At the GGA-PBEsol level, CaCdSe2 in P4/mmm shows a volume of 24.0 Å³/atom.
At the HSE level, YPt2Sn in Fm-3m shows a lowest optical phonon at the zone centre (negative if imaginary) of 22.82 cm⁻¹.
At the GGA-PBEsol level, SnSi3S8 in P-4 shows a bulk modulus of 23 GPa.
According to r²SCAN, chalcopyrite silver thiogallate in I-42d ((110) plane strained biaxially by +3%) has an energy relative to the unstrained cell of 12.61 meV/atom and a mean in-plane stress, positive in tension of 3.092 GPa.
According to HSE, Hf2Mn3Ir in R-3m (remark: not the ground state) has a density of states within about 0.2 eV of the Fermi level of 0.383 states/eV per atom, a spin polarisation near the Fermi level of -3.53 %, a shear modulus (Hill average) of 89.81 GPa, a Young's modulus (Hill average) of 220.1 GPa, an elastic constant C11 of 244.0 GPa and an elastic constant C12 of 74.78 GPa.
According to HSE, CsCaSb in P4/nmm has a volume of 43.8 Å³/atom.
According to SevenNet-l3i5 (machine-learned potential), InGa4Bi5 in I-4m2 has an energy of formation of 0.03 eV/atom.
At the PET-OMat-S (machine-learned potential) level, Ti2NbMoSi4 in Pmm2 shows a bulk modulus of 143 GPa.
According to DFT-LDA, SbB3O6 in C2 has a hole mass (harmonic mean over directions) of 2.209 m_e.
According to r²SCAN, TiVP in P-62m has a density of states within about 0.2 eV of the Fermi level of 1.259 states/eV per atom.
At the GGA-PBEsol level, wolframite-type gallium tantalate in P2/c (-0.5% axial strain in the [100] direction) (remark: without LO-TO splitting) shows a top optical phonon of 823 cm-1.
According to r2SCAN+D3(BJ), CrB-type niobium monoboride ((001) plane strained biaxially by -0.8%) has a density of states within about 0.2 eV of the Fermi level of 0.218 states/eV per atom, a mean Fermi velocity of 6.331 10⁵ m/s, an energy relative to the unstrained cell of 2.811 meV/atom and a mean in-plane stress, positive in tension of -5.079 GPa.
At the r²SCAN level, ReFeNi in P3m1 (remark: not the ground state; doubtful) shows a volume of 12.7 Å³/atom.
At the GGA-PBEsol level, GaAl4N2P3 in I-4m2 shows a shear modulus (Hill average) of 58.63 GPa, a Young's modulus (Hill average) of 150.2 GPa, an elastic constant C11 of 208.6 GPa, an elastic constant C12 of 64.23 GPa, an elastic constant C13 of 90.75 GPa and an elastic constant C33 of 133.6 GPa.
At the r²SCAN level, GeSi2 in P-3m1 ((0001) plane strained biaxially by +1%) shows a strain normal to the (0001) plane of -0.350 %.
At the HSE level, Y3CuAl3Sn2 in P-62m (remark: without LO-TO splitting) shows a top optical phonon of 293 cm-1.